Calculated properties

When AsRhTe (No. 61) is calculated with r2SCAN+rVV10, the magnetic moment is 0.0 μB/atom. We ran DFT (r2SCAN) on BrCuMn₃Te₃ (No. 194) and found that its magnetic moment is 0.0 μB/atom.